cleavage of the Hf-O bond in HfF$_{3}$-OSi(OH)$_{3}$ (a model cluster for Hf silicate) by aqueous HF, 3 additional explicit H₂O, etchant at 1 mol L⁻¹, path starting with binding of the new group at the metal center by ωB97M-V/C-PCM//B3LYP-D4 (remark: this method missed its lab check; the metal has fewer neighbors than in many solids, so may react far more easily than its film; the metal may hold too few waters; ωB97M-V's barriers on metals are below measured ones; forms with a further bridge, which can be much lower, were left out) => overall free-energy barrier ΔG‡ (25 °C, largest climb from the reactants or any earlier minimum) 32.0 kJ mol⁻¹, log10 of the pseudo-first-order Eyring rate constant per bond in s⁻¹ at 25 °C and 1 mol/L etchant 7.2
V_Si near the SiO$_{2}$/Si(110) interface, d = 4.7 Å into Si from interface 1, 4 bonded Si neighbours by TASK (remark: one site in one model; shallow levels aren't counted) => thermodynamically stable charge state with the Fermi level at the Si valence band maximum 0.00 e, stable charge state with the Fermi level at the conduction band minimum of Si -2 e
polar o-phase (Pca21) HfO$_{2}$ (101) film with 8 layers of metal ions and vacuum on both sides, c as the polar axis, uptake of 2 H$_{2}$O per surface plus transfer of 1 H⁺ from the positive to the negative surface, cell area 36 Å² by PBEsol on r²SCAN+rVV10 geometries (remark: not checked against measurements) => E$_{surf}$ (mean of both faces, relative to the crystal and free H2O at 0 K) 0.19 J m⁻², total energy referenced to the bulk monoclinic (P21/c) crystal and isolated H$_{2}$O molecules at T = 0 K 114.3 meV per cation, relative energy of the parent bulk polymorph, referenced to bulk monoclinic P21/c 60.0 meV per cation, cumulative H$_{2}$O adsorption energy per cell on the initially bare film (negative if energetically favoured) -8.081 eV
interstitial Y atom in amorphous hydrogenated silicon nitride, a-SiN:H, containing 20 at.% H, ground-state site in each structural model, averaged over models by PBEsol on r²SCAN geometries (remark: not checked against measurements; the glass is a bond-switching model) => (+3/+1) thermodynamic transition level above the valence band edge 0.88 eV
adsorbate-free Mo(110), surface Mo atom (bonded to 10 Mo, and to 2 C and N of the adsorbate; level with the adsorbate-free surface's top heavy atom) beside intact adsorbed imidazole, θ = 0.89 nm⁻² by r²SCAN ΔSCF on r²SCAN+rVV10 geometries (remark: its lab check passed, but had no case like this) => Mo 3d5/2 binding energy (referenced to the Fermi level, calibrated to one measured line) 227.65 eV, XPS chemical shift of Mo 3d5/2 from the substrate component -0.25 eV, Mo 3d5/2 core-level shift excluding final-state screening, relative to the same line of the substrate -0.25 eV, final-state component of the Mo 3d5/2 CLS (referenced to the substrate line) 0.00 eV
Al$_{3}$Sc (Pm$\bar{3}$m), free-standing (100) nanofilm (thickness 1.02 nm), 5 atomic layers thick, Al-terminated top and bottom, top side covered with 6 ordered N adatoms per nm² by r2SCAN meta-GGA => N height above the topmost atom of the film 0.31 angstrom, shortest N(ads)–Al interatomic distance 2.07 angstrom, shortest N(ads)–Sc interatomic distance 2.46 angstrom
O in place of one Al atom 1.1 Å below the Al-terminated Al3Ti(110) surface, O relaxes off the site by r²SCAN+rVV10 on rescaled rev-vdW-DF2 geometries (remark: the same calculation in rev-vdW-DF2 missed its lab check on pure metals; metastable, as a structure with a displaced host atom lies lower) => formation energy of substitutional O on the Al site relative to H$_{2}$O(g) − H$_{2}$(g) and Al(s) 0.38 eV, segregation energy E$_{seg}$ with respect to the same type of site at a depth of 4.0 Å (negative if this site is favoured) -0.56 eV
the reaction 3/2 [RhCl(CO)2]2(g) + 11/2 SiH4(g) → Rh3Si4(s) + 3/2 SiCl2(g) + 6 CO(g) + 11 H2(g) by ωB97M(2) with measured sublimation enthalpies and rev-vdW-DF2's formation energy of the solid (remark: the same calculation in ωB97M-V missed its lab check) => enthalpy of reaction at 298 K -2.38 eV
gas-phase dissociative electron attachment e⁻ + SiEt2Cl2 → SiEt2Cl⁻ + Cl by ωB97M-V//ωB97X-D3(BJ) (remark: not checked against measurements) => thermochemical threshold at 0 K 3.36 eV
bare, unpassivated (001) surface of the C54 polymorph of TiSi$_{2}$, O atom (in O4Ru; bonded to Ru, and to Si and Ti of the surface; one of 4 alike) of reacted RuO4 (split into O3Ru (on Si and Ti) and O (on Si and Ti)), θ = 0.64 nm⁻² by r²SCAN on r²SCAN+rVV10 geometries (remark: the thin slab distorts; the surface is metastable, as it has a lower form; other products may be lower) => net Bader charge of the oxygen atom in the ground state -1.35 e, QTAIM charge of O in the presence of the core hole, including the hole's charge -0.88 e, increase in the adsorbate's Bader electron population with the core hole (an overestimate of the charge transfer) 0.60, range of initial-state O 1s core-level shifts among like atoms (max − min) 0.21 eV
the reaction Al(CH3CH(CH2)CH3)3(g) + Co(acac)2(g) → CoAl(s) + 3 CH3C(CH2)CH3(g) + 2 CH3CCH(g) + 4 CO(g) + 9/2 H2(g), acac: acetylacetonate by rev-vdW-DF2 (remark: this method missed its lab check, putting depositions too far uphill) => electronic energy change of the reaction, ΔE 10.16 eV, Gibbs free energy of reaction at 200 °C and 1 bar partial pressure of each gas 0.45 eV, Gibbs free energy of reaction at 300 °C and 1 bar partial pressure of each gas -1.26 eV, Gibbs free energy of reaction at 400 °C and 1 bar partial pressure of each gas -2.97 eV
CH$_{2}$C(O)CHNC* dissociation into CH$_{2}$C(CH)O* and CN* on Cu(111) by harmonic transition-state theory on rev-vdW-DF2 (remark: this method missed its lab check on barriers) => log10 of the forward rate coefficient in s⁻¹ at 200 °C 0.8, log10 of the forward rate coefficient in s⁻¹ at 300 °C 3.1, log10 of the forward rate coefficient in s⁻¹ at 400 °C 4.8, log10 of the backward rate constant in site⁻¹ s⁻¹ at 300 °C and unit coverages 5.1
F on O's site in amorphous In-Ga-Zn oxide (In:Ga:Zn = 5:1:3) by HSE06 hybrid DFT (remark: a learned potential made the glass; not checked against measurements; some sites trap no further electrons; some of its traps are shallow in r2SCAN, and may ionise in a larger cell) => site-to-site standard deviation of the +1/-1 thermodynamic transition level 0.31 eV
gas-phase reaction Ta(NtBu)Me3 → Ta(NtBu)Me2 + Me by a collision-limit estimate on r²SCAN-D4//PBE0-D3(BJ) (remark: not checked against measurements) => upper bound on log10(k∞/s⁻¹) at 200 °C -16.7, upper bound on log10(k∞/s⁻¹) at 300 °C -10.5, upper bound on log10(k∞/s⁻¹) at 400 °C -6.2
amorphous Ga2O3, Ga atom (bonded to 4 O; 3.59 Å from the defect) at an O vacancy (charge +2; the missing O was bonded to 4 Ga; nearest metals Ga at 2.1 Å, Ga at 2.2 Å, Ga at 2.3 Å, Ga at 2.4 Å and Ga at 3.3 Å) by r2SCAN meta-GGA (remark: not checked against measurements; a learned potential made the glass; without the cell's charged background, about 0.2 eV higher per unit of positive charge; with the core hole its sign may differ) => Ga 1s XPS binding energy shift (initial-state approximation) referenced to the mean of all Ga sites in the defect-free film 0.39 eV, initial-state Ga 1s core-level binding energy shift relative to the same atom in the defect-free structure 0.20 eV
electron-induced cleavage of a free LaCl$_{3}$(AsH$_{3}$) molecule into neutral LaCl$_{3}$, the AsH$_{3}$⁺ fragment ion and 2 outgoing electrons by B2GP-PLYP-D3(BJ)//ωB97X-D3(BJ) (remark: not checked against measurements) => thermochemical threshold at 0 K 10.40 eV